Computed values

## In4P2AsSb(11-20) surface in P3m1, 10.7 Å thick film
HISS results
ionization energy: 5.4 eV

## CuCd2InSe4 in Cm, (010) surface, 6.3 Å film
DFT-r2SCAN results
ionization energy: 4.9 eV

## LaOAt, atomically thin sheet
optPBE-vdW results
ionization energy: 6.2 eV

## InNbO3 in R-3, atomically thin sheet, 2L
HSE12 results
ionization energy: 4.5 eV

## Cs2LiCrBr6(10-10) surface in P-3m1, 19.3 Å thick film
DFT-PBEsol results
ionization energy: 5.1 eV

## Mg2ZnN2(110) surface in I4/mmm, 6.6 Å thick film
DFT (LDA) results
ionization energy: 4.6 eV

## Na3H2I(100) surface in Immm, 8.6 Å thick film
rSCAN results
ionization energy: 5.2 eV

## BeAg2I4 in I-42m, (101) surface, 11.2 Å film
DFT-PBEsol results
ionization energy: 6.0 eV

## RbH2OF(010) surface in Pnma, 8.3 Å thick film
DFT-PBEsol results
ionization energy: 6.4 eV

## NaMg2AlS4 in I-42m, (100) surface, 15.0 Å film
OFR2 results
ionization energy: 5.9 eV

## rhombohedral neodymium oxyfluoride(0001) surface, 13.0 Å thick film
DFT-r2SCAN results
remark: doubtful: the cell isn't fully relaxed
ionization energy: 5.0 eV

## MgPb3S3Se(010) surface in Cm, 10.2 Å thick film
HISS results
ionization energy: 5.3 eV